DFT results

PBE gives a neutral niobium-on-aluminum antisite defect (NbAl) in L21 NbRu2Al (supercell of 32 atoms) (remark: doubtful) a density of states within about 0.4 eV of the Fermi level of 0.264 states/eV per atom.
LDA gives LiGaO2 (P41212) (remark: doubtful) a hole mass (harmonic mean over directions) of 4.456 m_e.